Task: estimate the WC result for FeCoNi (Pmm2) (1:1 superlattice).
Answer: computed band gap 0.00 eV

Task: estimate the HSE03 result for PbZrO3 (P4mm).
Answer: computed band gap 3.01 eV

Q: What does WC give for GeSSe (P3m1)?
A: The computed band gap is 0.00 eV.

Q: What does r2SCAN give for a nanosheet of MoTe2 (parallel-stacked bilayer, Te on top of Te)?
A: The computed band gap is 1.17 eV.